Calculated properties

compound  space group  case  method  remark  result
gaseous SiH2(NH2)  -  name: amidodihydridosilicon  binary-encounter-Bethe (BEB) theory on G0W0 levels//ωB97X-D3(BJ)  not checked against measurements  total electron-impact ionization cross section at 50 eV 7.12 Å²; total electron-impact ionization cross section at 70 eV 7.26 Å²; total electron-impact ionization cross section at 100 eV 6.85 Å²; total electron-impact ionization cross section at 200 eV 5.21 Å²; total electron-impact ionization cross section at 500 eV 2.95 Å²; total electron-impact ionization cross section at 1000 eV 1.77 Å²
β-Ga2O3  C2/m  P replacing O, O site, CN = 4 (Ga), d_avg = 2.01 Å, M = 0 μB (q = +5), 1 μB (q = +4)  r2SCAN  it has rearranged away from the named sites; the same atoms are lower as another defect; one charge is never the lowest (negative U); an unsure charge correction; the host also self-traps holes; such barriers missed their lab check, and real ones can be far lower  classical capture barrier from the configuration-coordinate curves (hole capture at charge +4) 0.01 eV
amorphous In-Ga oxide (In:Ga = 2:1)  -  O atom (bonded to 3 In and 1 Ga; 2.81 Å from the defect) at an O vacancy holding one H (charge +1; as H on metal; the missing O was bonded to 2 In and 1 Ga; nearest metals Ga at 1.9 Å, In at 2.3 Å, In at 2.6 Å, In at 3.2 Å and In at 3.4 Å)  r2SCAN  such values missed their lab check; a learned potential made the glass  quadrupole coupling C_Q of ¹⁷O 1.66 MHz; field-gradient asymmetry η 0.50
reaction C6H6* → cyclo[CCHCHCHCHCH]* + H* on Ru/Si-terminated CsCl-type RuSi(110) precovered with 14.4 Si per nm²  -  0.97 nm² of surface per periodic cell  harmonic transition-state theory on RPBE//rev-vdW-DF2  -  log10 of the reaction probability per collision from the gas (300 °C) -16.0
silicon vacancy (V_Si) in the vicinity of the Si(001)-Al2O3 interface  -  8.6 Å into the Si from interface 2, the lower (001) face of Si against Al2O3, at a site bonded to 4 Si  TASK  one site in one model; a nearby site is lower; a lower state of another sort isn't counted; not converged with the cell's size; the same calculation in HSE06 missed its lab check  effective correlation energy U (charge -2) 0.61 eV
4H-CSi  -  Mg replacing Si adjacent to B replacing Si, 4H polytype, charge 0, spin 3/2, on the quasi-cubic site of Si and the quasi-cubic site of Si, about C1 symmetry, nucleus: C with 3 Si at 1.85 to 1.87 Å and 1 Mg at 2.12 Å, 3.52 Å from the atom with the most spin, mean of 2 alike  PBEsol on HSE06 geometries  the ground state is unsure  isotropic ¹³C hyperfine coupling a 7.39 MHz; axial ¹³C hyperfine coupling b (A∥ = a + 2b) 9.28 MHz; net spin on the atom (in its Voronoi cell) 0.323 electrons
Ni  Fm-3m  free-standing 2.2 nm thick (111) film, 11 atomic layers  RPBE on rescaled PBEsol geometries  -  largest atomic magnetic moment 0.71 μB; lowest atomic magnetic moment (negative if opposed to the largest) 0.66 μB; net sum of the atomic magnetic moments (per 11-atom cell) 7.47 μB
cleavage of the Ga–N bond by H3PO4 in water for the Ga(NH2)2(NH3)-NHGa(NH2)2(NH3) cluster model of GaN  -  microsolvated by 3 extra waters, 1 mol/L etchant, metal binds the entering ligand first  ωB97M-V/SMD//B3LYP-D4  this method missed its lab check; the metal has fewer neighbors than in many solids, so may react far more easily than its film; the metal may hold too few waters; ωB97M-V's barriers on metals are below measured ones; forms with a further bridge, which can be much lower, were left out  Gibbs energy barrier at 25 °C (largest rise from the reactants or any minimum reached first) 42.0 kJ/mol; log10 of the Eyring rate per bond in s⁻¹ (25 °C, 1 mol/L of etchant) 5.4